Simulation summary

HfGaSn2 (I4/mmm)
functional: OFR2
density of states within about 0.4 eV of the Fermi level: 0.582 states/eV per atom

CrAs2 (P63/mmc)
functional: DFT-PBEsol
volume: 16.7 Å³/atom

LaCoGa₂Bi (P4/mmm)
functional: DFT (LDA)
density of states within about 0.4 eV of the Fermi level: 0.660 states/eV per atom

LuScNAs (P21/m), 2 + 2 superlattice
functional: DFT-PBEsol
volume: 16.0 Å³/atom

Co10CuPd (P-6m2), 1 + 1 superlattice
functional: SevenNet-l3i5 (machine-learned potential)
elastic constant C44: 60.75 GPa
Poisson's ratio (Hill average): 0.330
longitudinal speed of sound in a polycrystal: 5.498 km/s
transverse speed of sound in a polycrystal: 2.768 km/s
elastic Debye temperature: 409.8 K

ZnCN₂ (R3̄m)
functional: BEEF-vdW
median energy of the optical transitions: 6.586 eV

WS₂ (R3̄m)
functional: r2SCAN+rVV10
density of states within about 0.4 eV of the Fermi level: 0.387 states/eV per atom

LaPdGa₂Ge (Imm2)
functional: vdW-DF-C09
density of states within about 0.4 eV of the Fermi level: 0.277 states/eV per atom

beta-MoB₂ (R3̄m)
functional: DFT (LDA)
density of states within about 0.4 eV of the Fermi level: 0.301 states/eV per atom

Hf2CoNi (Amm2)
functional: DFT (r2SCAN)
computed band gap: 0.00 eV

SmInTe₂ (R3̄m)
functional: DFT (r2SCAN)
volume: 34.4 Å³/atom

Sc₄CuAuZnAl (P3m1), periodic 3/3 multilayer
functional: MACE-MPA-0 (machine-learned potential)
shear modulus (Hill average): 39.88 GPa
Young's modulus (Hill average): 101.6 GPa
Poisson's ratio (Hill average): 0.274
longitudinal speed of sound in a polycrystal: 4.680 km/s
transverse speed of sound in a polycrystal: 2.610 km/s
elastic Debye temperature: 324.9 K

NbPt3 (I4/mmm)
functional: DFT-PBEsol
density of states within about 0.4 eV of the Fermi level: 0.558 states/eV per atom

IrAl5 (P4/mmm)
functional: PET-MAD-S 1.6 (machine-learned potential)
volume: 15.4 Å³/atom

CaAsH (R3m)
functional: DFT-PBEsol
shear modulus (Hill average): 25.21 GPa
Young's modulus (Hill average): 63.19 GPa
elastic constant C11: 75.52 GPa
elastic constant C12: 30.00 GPa
elastic constant C13: 25.03 GPa
elastic constant C33: 73.47 GPa

CuHg2BS4 (I-4)
functional: MACE-MPA-0+D3(BJ) (machine-learned potential)
shear modulus (Hill average): 21.91 GPa
Young's modulus (Hill average): 60.29 GPa
elastic constant C11: 107.6 GPa
elastic constant C12: 77.91 GPa
elastic constant C13: 72.09 GPa
elastic constant C33: 83.57 GPa